LDA run on ordered GaP₀.₂₅Sb₀.₇₅ (R3m, no. 160), Sn replacing Ga (site 1 of 4), 1 out of 16 (remark: doubtful: it includes the strain energy of another functional's geometry) finished: substitutional energy = 0.96 eV
r²SCAN run on barium gold silicide BaAu₃Si (I4mm, no. 107), Li replacing Au (9-fold site), 1 out of 15 finished: substitutional energy = -0.01 eV
r²SCAN run on intermetallic Sc₃Pt₂Al (C2/m, no. 12), Ga replacing Al, 1 out of 6 finished: substitutional energy = -0.25 eV
PBEsol run on Al₄PAsSb₂ (Amm2, no. 38), C replacing P, 1 out of 4 finished: substitutional energy = 2.35 eV
MACE-MPA-0 (machine-learned potential) run on BaAu2SnS4 (I222), P substituting for S, 1 in 16 finished: substitutional energy = 1.13 eV
r²SCAN+D3(BJ) run on Zr₅P₂S₄ (R3̄m, no. 166), As replacing P, 1 out of 6 finished: substitutional energy = 0.72 eV
PBEsol run on tricobalt nitride (P6₃22, no. 182), P replacing N, 1 out of 6 finished: substitutional energy = 0.50 eV
LAK run on cubic Laves phase TaCr₂, Mn replacing Ta, 1 out of 8 (remark: doubtful: it includes the strain energy of another functional's geometry) finished: substitutional energy = 0.88 eV
r²SCAN+SOC run on SrZn4Si3 (P4/mmm), Zr substituting for Sr, 1 in 4 finished: substitutional energy = 2.23 eV
PBEsol run on ordered Zr₀.₅Ti₀.₅Se₂ (P2/m, no. 10), Ru replacing Ti, 1 out of 4 (remark: doubtful: it includes the strain energy of another functional's geometry) finished: substitutional energy = 3.07 eV
SCAN run on SrLaAs₂O₈ (I4̄, no. 82), Sn replacing As (site 1 of 2), 1 out of 4 (remark: doubtful: it includes the strain energy of another functional's geometry) finished: substitutional energy = 2.50 eV
r²SCAN run on calcium thallium oxide CaTl₂O₄ (Cmcm, no. 63), Ba replacing Ca, 1 out of 6 finished: substitutional energy = 0.90 eV
PET-OMat-S (machine-learned potential) run on intermetallic CrPt₆Ga (P4/mmm, no. 123), Al replacing Ga, 1 out of 4 finished: substitutional energy = -1.01 eV
PBEsol run on intermetallic NbV₂Ga₂ (P4/mbm, no. 127), Ti replacing vanadium, 1 out of 12 finished: substitutional energy = -0.54 eV
PET-OMat-S (machine-learned potential) run on tin antimonide Sn₃Sb₄ (C2/m, no. 12), Ga replacing Sn (site 1 of 3), 1 out of 18 finished: substitutional energy = 0.11 eV
vdW-DF2 run on Ga₆AsSb₅ (R3, no. 146), Al replacing Ga (site 4 of 4), 1 out of 12 (remark: doubtful: it includes the strain energy of another functional's geometry) finished: substitutional energy = -0.43 eV